Calculated properties

According to B3LYP-D4/C-PCM, the third transition state in the aqueous cleavage of the Si-As bond of Si(OH)3-AsH2 (a cluster model of arsenic-doped silicon) by F⁻ (3 further explicit waters, etchant at 1 mol/L, associative path; at this point: H transfer) has a distance between the central Si and the leaving As of 4.011 Å and an imaginary frequency magnitude of 1158 cm^-1.

According to B3LYP-D4/C-PCM, the first transition state in the aqueous cleavage of the Si-As bond of Si(OH)3-AsH2 (a cluster model of arsenic-doped silicon) by OH⁻ (3 further explicit waters, etchant at 1 mol/L, associative path; at this point: Si-O forms and H transfer) has a distance between the central Si and the leaving As of 2.377 Å, an imaginary frequency magnitude of 186 cm^-1, a length of the forming Si–O bond of 2.365 Å and an angle between the forming bond and the leaving-group bond of 81 degrees.